Computed values

formula, space group, case, functional, result
AgCuZnSiTe4, I-4, -, DFT (r2SCAN), calculated band gap 0.44 eV
WMo2TiSe8, P3m1, +1.2% strain applied along the [11-20] axis, r2SCAN+D3(BJ), "density of states within about 0.4 eV of the Fermi level 0.151 states/eV per atom; energy relative to the unstrained cell 1.437 meV/atom; uniaxial stress, positive in tension 1.825 GPa"